DFT results

At the DFT (PBEsol) level, UAsSe (No. 129) shows a transverse speed of sound in a polycrystal of 2.225 km/s and an elastic Debye temperature of 268.1 K.
At the PET-MAD-S 1.6 (machine-learned potential) level, YPd$_6$Sb (No. 123) (-1.2% uniaxial strain along [001]) shows an energy relative to the unstrained cell of 0.786 meV/atom and a uniaxial stress, positive in tension of -1.273 GPa.
At the r2SCAN meta-GGA level, Zr$_3$Zn$_4$Si$_2$ (No. 189) shows a volume of 16 Å³/atom.
According to CHGNet 0.3.0 (machine-learned potential), ordered AlP$_{0.5}$As$_{0.5}$ (No. 115) has a lowest optical phonon at the zone centre (negative if imaginary) of 15.22 cm⁻¹.
At the DFT-LDA level, MnAu$_3$Ga (No. 11) (spins ferromagnetic) shows a calculated band gap of 0.0 eV.
At the HSE06 hybrid DFT level, CdSn2S3 (I4/mmm) (remark: doubtful: it includes the strain energy of another functional's geometry) shows a formation energy of -0.4 eV/atom.
At the r2SCAN+D3(BJ)-ATM level, Sr2Zr3O8 (C2/m) (at 8 GPa) shows a mean electron effective mass of 1.22 m_e.
According to HSE06 hybrid DFT, SnPbGe$_4$Si$_{10}$ (No. 38) has a calculated smallest direct gap of 1.012 eV.
At the r2SCAN meta-GGA level, Hf$_5$Mo$_2$ (No. 139) shows a density of states within about 0.2 eV of the Fermi level of 1.113 states/eV per atom.
According to SOGGA, Ta$_4$Pd$_3$Pt (No. 42) has a volume of 16 Å³/atom.
At the optPBE-vdW level, Hg4PbSe4Te (Imm2) shows a formation energy of -0.1 eV/atom.
According to PBE0, HgS (mercuric sulfide) (No. 160) has a calculated smallest direct gap of 0.964 eV. Experimentally, HgS (red HgS, P3121) has a band gap of 2.1 eV.
According to PET-OMat-S (machine-learned potential), MgSn$_2$Se$_2$Te (No. 42) has a formation energy of -0.6 eV/atom.
At the r2SCAN meta-GGA level, ordered In$_{0.6}$Al$_{0.4}$As$_{0.2}$Sb$_{0.8}$ (No. 5) shows a lattice constant a of 14.02 Å, a lattice constant b of 6.305 Å, a lattice constant c of 9.949 Å, a density of 5.105 g/cm³, a mean distance to the nearest neighbour of 2.634 Å and a β of the conventional cell of 134.7 °.
According to HSEsol, MgPd$_5$Sn (No. 123) has a density of states within about 0.2 eV of the Fermi level of 0.367 states/eV per atom.
According to r2SCAN meta-GGA, Sr2CuPAs (Cmc21) has a density of states within about 0.2 eV of the Fermi level of 0.535 states/eV per atom, a shear modulus (Hill average) of 23.76 GPa, a Young's modulus (Hill average) of 61.00 GPa, a Poisson's ratio (Hill average) of 0.284, a longitudinal speed of sound in a polycrystal of 4.265 km/s and a transverse speed of sound in a polycrystal of 2.344 km/s.